DFT results

At the spin-polarised G0W0@r²SCAN+U level, spinel MnFe2O4 (space group Fd-3m) (start: r²SCAN+U) shows a G0W0 quasiparticle energy of the lowest unoccupied d level measured from E_C (r2SCAN+U start) of 0.00 eV.